Simulation summary

AuAg2 in No. 70, Cu at the Au position (Cu_Au), 1 in 8 by rev-vdW-DF2 => N(E) within ~0.4 eV of E_F 0.289 states/eV per atom
ZrNb3N4 in P-6m2, neutral N vacancy (next to 6 Nb), 32-atom cell by DFT-HSE06 => N(E) within ~0.4 eV of E_F 0.291 states/eV per atom
PdAu4In2 in Cmmm, Ag substituting for In, 1 in 8 by r²SCAN+SOC => N(E) within ~0.4 eV of E_F 0.341 states/eV per atom
V2Pd3 in I4/mmm, Pt substituting for Pd (next to 4 Pd and 8 V), 1 in 15 by WC => N(E) within ~0.4 eV of E_F 0.982 states/eV per atom
Ti2InN in No. 194, Na at the In position (Na_In), 1 in 8 by rev-vdW-DF2 => N(E) within ~0.4 eV of E_F 0.571 states/eV per atom
Ti2Ir6B in No. 123, neutral Ir monovacancy (V_Ir) (13-fold site), 36-atom cell by r²SCAN+SOC => N(E) within ~0.4 eV of E_F 0.394 states/eV per atom
BaSrAu4Al2Sn2 in No. 74 by DFT-PBEsol (remark: doubtful) => N(E) within ~0.4 eV of E_F 0.439 states/eV per atom
Sc3VRu4 in No. 123, Ta at the Sc position (Ta_Sc) (14-fold site), 1 in 12 by DFT-HSE06 => N(E) within ~0.4 eV of E_F 0.299 states/eV per atom
CrPt2Al in No. 123, neutral antisite Al on the Cr sublattice (Al_Cr), 32-atom cell by DFT-r2SCAN => N(E) within ~0.4 eV of E_F 0.415 states/eV per atom, spin polarization ratio near the Fermi energy 36.24 %, total magnetization of the cell 27.97 μ_B, maximum site-projected spin moment 3.559 μ_B
manganese aluminum boride MAB phase, Sn at the Al position (Sn_Al), 1 in 5 by MS-B86bl => N(E) within ~0.4 eV of E_F 0.424 states/eV per atom
Ti5V3C2N2 in No. 8 by r²SCAN+rVV10 => N(E) within ~0.4 eV of E_F 0.540 states/eV per atom
TaNb3AsP3 in No. 8 by DFT-HSE06 => N(E) within ~0.4 eV of E_F 0.144 states/eV per atom
Sn3Ge7 in Imm2, neutral Ge vacancy (site 3 of 7), 30-atom cell by DFT-PBEsol => N(E) within ~0.4 eV of E_F 0.269 states/eV per atom
LaRhPF in No. 129, neutral F monovacancy (V_F), 32-atom cell by DFT-HSE06 => N(E) within ~0.4 eV of E_F 0.338 states/eV per atom
CoNi5Ge2 in No. 55, Zn at the Ge position (Zn_Ge), 1 in 8 by DFT (LDA) => N(E) within ~0.4 eV of E_F 1.003 states/eV per atom, spin polarization ratio near the Fermi energy -30.18 %, total magnetization of the cell 6.284 μ_B, maximum site-projected spin moment 0.870 μ_B
Cr4GeSe8 in No. 216, neutral antisite Ge on the Se sublattice (Ge_Se) (3-fold site), 26-atom cell by DFT-PBEsol => N(E) within ~0.4 eV of E_F 0.381 states/eV per atom, spin polarization ratio near the Fermi energy 39.65 %, total magnetization of the cell 20.09 μ_B, maximum site-projected spin moment 2.742 μ_B
Sr3Mg2Au4Ga2 in No. 164, neutral antisite Ga on the Mg sublattice (Ga_Mg), 33-atom cell by r²SCAN+D3(BJ)+SOC => N(E) within ~0.4 eV of E_F 0.508 states/eV per atom
ScPt6Al in No. 123 by SCAN+rVV10 => N(E) within ~0.4 eV of E_F 0.520 states/eV per atom
Cu3AsS3Se in Cm, Ag substituting for Cu (site 1 of 2), 1 in 12 by DFT-HSE06 => N(E) within ~0.4 eV of E_F 0.005 states/eV per atom
Zr3FeAl3Si2 in No. 189 by optB88-vdW => N(E) within ~0.4 eV of E_F 0.641 states/eV per atom
SrNi10Au2B6 in No. 1, far pair by r²SCAN+SOC => N(E) within ~0.4 eV of E_F 0.441 states/eV per atom
güggenite (MgCu2O3), P at the Mg position (P_Mg), 25% P by DFT-HSE06 => N(E) within ~0.4 eV of E_F 0.309 states/eV per atom
Hf3Ti7Ga3Sb3 in No. 189, As at the Sb position (As_Sb), 1 in 6 by vdW-DF3-opt1 => N(E) within ~0.4 eV of E_F 0.751 states/eV per atom
Sn4S5Te3 in P3m1 by rVV10 => N(E) within ~0.4 eV of E_F 0.381 states/eV per atom